heterostructure of monolayer Bi₂Se₃ on polar monolayer α-In₂Se₃, (1×1) on (1×1), polar sheet strained to be commensurate, on flipping its out-of-plane polarisation from away to towards Bi₂Se₃ | rev-vdW-DF2 (remark: not checked against measurements) | Δ[φ(vacuum above) − φ(vacuum below)]: 2.085 V
Si impurity at the fcc-Cu Σ13(510)[001] STGB, best interstitial site found, one segregated atom per 0.98 nm² of boundary plane | r2SCAN meta-GGA (remark: this method missed its lab check) | energy of the segregated solute minus that of the solute on a substitutional site in bulk Cu: -0.11 eV
surface step Al(CH₃CH(CH₂)CH₃)Br₂* → AlBr₂* + CH₃CH(CH₂)CH₃* on ZrAl₃(110) (D023 structure, Al-terminated) | harmonic transition-state theory on r²SCAN+rVV10//rev-vdW-DF2 (remark: the same calculation in rev-vdW-DF2 missed its lab check on barriers) | log10 of the forward rate coefficient in s⁻¹ at 200 °C: 8.5 | log10 of the forward rate coefficient in s⁻¹ at 300 °C: 9.1 | log10 of the forward rate coefficient in s⁻¹ at 400 °C: 9.6 | log10 k_b (s⁻¹ per site, unit coverages) at 300 °C: 10.9 | log10 of the fraction of gas-phase collisions with the surface that lead to reaction at 300 °C: 0.0
Mo(NH₂)(PF₃)₂* → Mo(PF₃)₂* + NH₂* on the Mo/N-terminated β-Mo₂N(001) surface | RPBE//rev-vdW-DF2 (remark: this method puts whole depositions too far uphill) | surface reaction energy ΔE, each adsorbate in its own cell: 0.40 eV
clean Ir(111), band of the rock of CH3 bonded to Si (mixed with the antisymmetric Si-C stretch of CH3 bonded to Si; the 2nd highest in wavenumber of 3 such; 2 modes per cell) at the reacting site after the step SiHMe3 → SiMe3* + H*, cell area 1.0 nm² | DFT (PBEsol) (remark: not checked against measurements; the product may have lower forms) | out-of-plane IR intensity per cell: 0.0 km/mol
amorphous In-Ga-Zn oxide (In:Ga:Zn = 3:2:1), Ga atom (with a share of the trapped electrons; neighbours O at 1.87, 1.90 and 2.02 Å; nearest metal Zn at 2.52 Å; 3.63 Å from the defect) at interstitial H (charge -1; as a hydroxyl; nearest metals Ga at 2.4 Å, In at 2.8 Å, Zn at 2.9 Å, Zn at 3.0 Å and Ga at 3.6 Å) | LAK on r²SCAN geometries (remark: such values missed their lab check; a learned potential made the glass; it may ionize in a larger cell; metals trap two of the electrons, and in HSE06 such forms are almost never as stable as charge +1; includes a lasting rearrangement of the glass) | ⁷¹Ga QCC (C_Q): 24.8 MHz | EFG asymmetry parameter η: 0.84
wurtzite ZnO(0001) film sandwiched between N-terminated VN(111) electrodes under short-circuit conditions, 8 cation layers thick, rock-salt VN strained to match the film, abrupt interfaces, single domain | spin-polarized r²SCAN+rVV10 on geometries relaxed without spin (remark: the same calculation in HSE06 missed its lab check; an electrode reconstructed; a band edge is near the Fermi level in r2SCAN+rVV10, so carriers may spill into the film) | electron barrier height for polarization directed away from the interface: 1.11 eV | E_C − E_F at the interface that the polarisation points towards: 0.41 eV | Schottky barrier for holes Φ_Bp (P away from the contact): 0.08 eV | hole barrier Φ_h at the interface with positive bound polarization charge: 0.78 eV
C (space group Fd3̄m), substitutional N atom neighboring a substitutional Mg atom, most favourable atomic arrangement for each defect charge | r2SCAN meta-GGA | lowest principal elastic dipole moment at charge 0 (positive sign: defect expands the lattice): 23.2 eV | intermediate principal elastic dipole component, charge 0 (sign convention: positive = expansive): 31.0 eV | P_1 in the 0 charge state (elastic dipole principal values ordered P_1 ≥ P_2 ≥ P_3, positive for dilatation of the crystal): 31.2 eV
bond scission of adsorbed Ru(CH₂CHCH₂)₂ that gives Ru(CH₂CHCH₂)(CH₂CHCH)* and H* on ruthenium (0001) | RPBE//rev-vdW-DF2 | transition-state energy relative to the adsorbed reactant: 0.32 eV
AlP:Te (F-43m, N_Te = 7.6×10²⁰ cm⁻³, 3.12% of P sites), neutral dopants in a periodic supercell, undoped r2SCAN lattice parameters | r2SCAN meta-GGA (remark: not checked against measurements) | Δ(E_F − E_CBM) on switching on spin-orbit coupling for the pristine host in the rigid-band approximation (RBA) at the same n-type carrier density: 0.000 eV
hydroxylated monoclinic HfO2(001), with 7.6 bridging OH per nm², after adding 7.6 HF per nm², one impact of a neutral 50 eV Ar atom, incident along the normal, aimed at a point 0.1 Å from the highest Hf atom, on a line that passes 0.70 Å from F at the top and 1.99 Å from H at the top, slab at 0 K, depths below the host's highest atom, negative above it | r²SCAN molecular dynamics (remark: the total energy wasn't well conserved; one trajectory, not a mean) | E_kin,slab(t = 174.6 fs): 14.02 eV | E_kin,slab(t = 376.8 fs): 10.03 eV
complex of PtClF₅ with TiCl₃F formed when PtF₆ and TiCl₄ exchange ligands in the gas phase, spin multiplicity 3 | PW6B95-D3(BJ)//ωB97X-D3(BJ) (remark: not checked against measurements; strong spin-orbit coupling is left out) | enthalpy change from the free reactants at 298 K: -233.1 kJ mol⁻¹